Calculated properties

[r2SCAN+rVV10] W2C(111) (Pbcn)/TiB(001) (Pnma) interface: ideal work of separation = 5.43 J m⁻², shortest interfacial contact distance = 1.74 Å, work function of W2C minus that of TiB = 0.88 eV
[r2SCAN+rVV10] matlockite-type LaOBr(001)/Sn(100) interface (remark: this method failed a lab check: a work of adhesion's change between two substrates): ideal work of separation = 0.29 J m⁻², work of adhesion (capped at twice the metal surface energy) = 0.29 J m⁻², contact angle θ = 121 deg
[r2SCAN+rVV10] YP(100) (Fm-3m)/VB(010) (Cmcm) interface: ideal work of separation = 2.55 J m⁻², shortest interfacial contact distance = 2.21 Å, work function of YP minus that of VB = 0.05 eV
[r2SCAN+rVV10] P4/nmm PrOCl(001) on R-3m NaYS2(10-14): ideal work of separation = 0.66 J m⁻², shortest interfacial contact distance = 2.68 Å, potential step due to the interface dipole = 0.55 eV
[r2SCAN+rVV10] Im-3m V(100) on Im-3m Cr(100): ideal work of separation = 5.54 J m⁻², shortest interfacial contact distance = 2.56 Å, work function of V minus that of Cr = 0.10 eV
[r2SCAN+rVV10] MoP(10-11) (P-6m2)/CrN(100) (Fm-3m) interface (remark: this method failed a lab check: work of separation): ideal work of separation = 2.80 J m⁻²
[r2SCAN+rVV10] Ti3Ge(100) (I-4)/Fe2B(001) (I4/mcm) interface: ideal work of separation = 4.42 J m⁻², shortest interfacial contact distance = 2.16 Å, work function of Ti3Ge minus that of Fe2B = -1.54 eV
[r2SCAN+rVV10] C(0001) (P6_3/mmc)/Ti3AlC(100) (Pm-3m) interface: ideal work of separation = 0.85 J m⁻², shortest interfacial contact distance = 2.38 Å, work function of C minus that of Ti3AlC = -0.14 eV